Computed values

When demicheleite-(I) (bismuth sulfoiodide) (space group Pnma, no. 62) is calculated with PBE+D3(BJ), the first-shell I bond distance (max.) is 3.219 angstrom.